Computed values

Mn5Rh4Pt (space group R-3m) was studied in r2SCAN, where its ΔE for release of Mn(s) equals 0.81 eV per Mn atom.